Simulation summary

At the PBEsol level, InAl2PAs2 (I-4m2) (-0.75% biaxial strain in the (001) plane) (remark: doubtful) shows an electron effective mass m* of 0.11 m_0. According to WC, cubic SrF₂ (+1.5% (110) biaxial strain, out-of-plane dimension fixed) has an electron effective mass m* of 0.51 m_0. At the r2SCAN level, 2H-AgGaO₂ (P6₃/mmc, no. 194) shows an electron effective mass m* of 0.35 m_0. According to GFN1-xTB (tight binding), cubic ordered CuI₀.₂₅Br₀.₇₅ (P4̄3m, no. 215) has an electron effective mass m* of 0.28 m_0.